| Formula | Symmetry | System | Functional | Remark | Result |
|---|---|---|---|---|---|
| calcium gallium oxide Ca2Ga2O5 | #46 | Cu_Ga defect (6-fold site), 1 out of 8 | PET-OMat-S (machine-learned potential) | - | substitution energy 3.59 eV |
| Ba3SrZr2S4Te4 | #38 | - | r2SCAN | doubtful: the gap is so narrow that the bands may be inverted | directionally averaged hole effective mass (harmonic mean) 0.331 m0 |
| Sc2Ga2AlN5 | C2/m | neutral O interstitial, 30-atom cell | HSE06 | - | largest displacement magnitude among host-lattice atoms 0.718 angstrom |
| CsIBr | #8 | - | PBEsol | - | vt (polycrystal) 0.743 km/s; Debye characteristic temperature from elastic data 67.73 K |